Computed values

* C$_{38}$H$_{40}$Cl$_{6}$N$_{6}$O$_{2}$S$_{2}$ [P$\bar{1}$], P = 2 GPa: HSE06+D3(BJ) (remark: doubtful: the cell isn't fully relaxed) calculated band gap 1.1 eV